According to DFT (r2SCAN), tetragonal TaRuCu<sub>2</sub> (space group I4/mmm, No. 139) has a plasma frequency of 4.73 eV, a rms Fermi velocity of 5.25 ×10⁵ m/s, a resistivity times mean free path of 13.2 ×10⁻¹⁶ Ω m², a lowest plasma frequency of 3.75 eV, a highest plasma frequency of 5.15 eV and a resistivity times mean free path along best axis of 10.7 ×10⁻¹⁶ Ω m².
At the DFT (r2SCAN) level, orthorhombic FeNiPt<sub>4</sub> (space group Cmmm, No. 65) shows a mean interband ε2 from 800 to 2500 nm of 45.
At the r2SCAN+rVV10 level, monoclinic LiPuI<sub>4</sub> (space group P2/m, No. 10) shows a volume of 38.0 Å³/atom.
At the DFT (r2SCAN) level, orthorhombic silver(III) fluoride (space group Pnma, No. 62) shows a nearest neighbours (Ag–F) of 2.04 Å.
At the DFT (r2SCAN) level, cubic ScBe<sub>13</sub> (space group Fm-3c, No. 226) shows a reflectance (450 nm) of 47 %, a reflectance (550 nm) of 49 %, a reflectance (633 nm) of 49 % and a reflectance (650 nm) of 49 %.
At the r2SCAN+rVV10 level, C8H18F6O6P2S2 (space group R-3m) shows a field gradient Vzz (S) of 2.73 ×10²¹ V/m², a field gradient's asymmetry (S) of 0.00, a quadrupole coupling size (S) of 4.58 MHz, a highest NQR line (S) of 2.29 MHz, a field gradient Vzz (F) of 27.3 ×10²¹ V/m² and a field gradient's asymmetry (F) of 0.00.
At the DFT (r2SCAN) level, BaPuF5 (space group P4/mmm) shows an electron mass (along c) of 15 m_e.
At the r2SCAN+U level, monoclinic Sr<sub>4</sub>AmTi<sub>5</sub>O<sub>15</sub> (space group C2/m, No. 12) shows a magnetisation of 0.27 T and a spin polarisation at Fermi level of 71 %.
According to DFT (r2SCAN), La2Pd6GeB (space group R-3m) has an absorption of a small sphere in water (400 to 700 nm) of 19 μm²/μm³ and an absorption of a small sphere in water (700 to 1350 nm) of 7.0 μm²/μm³.
At the r2SCAN+rVV10 level, anti-PbCl2-type dirubidium sulfide shows a shear modulus of 7.9 GPa, a Young's modulus of 20.7 GPa, a Poisson ratio of 0.32, a density of 3.30 g/cm³, a hydrostatic bulk modulus of 18.3 GPa and a universal anisotropy index of 0.36. Measurements on Rb2S (cubic, Fm-3m) find a density of 2.91 g/cm³ (298 K).
According to r2SCAN+rVV10, monoclinic FeNbTe<sub>3</sub> (space group P2<sub>1</sub>/m, No. 11) has a sizes of spin moments (with spin-orbit coupling, Fe) of 2.85 μB and a sizes of spin moments (with spin-orbit coupling, Nb) of 0.47 μB.
According to DFT (r2SCAN), orthorhombic CrFe<sub>3</sub>Al<sub>2</sub> (space group Cmmm, No. 65) has a formation energy of -0.05 eV/atom.